HSE06 hybrid DFT predicts that N on O's site next to a vacancy of O in monoclinic HfO2 [P21/c] (on the O site with 4 Hf neighbours at a mean 2.20 Å and the O site with 3 Hf neighbours at a mean 2.08 Å, net spin 0 μB at charge +1 and 1 μB at charge 0) (remark: the host also self-traps holes; such barriers missed their lab check, and real ones can be far lower) has a classical capture barrier from the configuration-coordinate curves (hole capture at charge 0) of 1.97 eV and a Marcus capture barrier (hole capture at charge 0) of 1.77 eV.

r2SCAN+rVV10 predicts that an O atom (bonded to Ru; one of 2 alike) of intact adsorbed RuO4 on Cl/Si<sub>0.5</sub>Ge<sub>0.5</sub>(100)-(2×1) with two Cl per dimer, one on each atom (θ = 0.82 nm⁻²) (remark: one random arrangement of the alloy; at best metastable, as a reacted form is lower; a bond of the surface opens) has a bond length O-Ru of 1.67 Å and a height above the adsorbate-free surface's top heavy atom of 2.3 Å.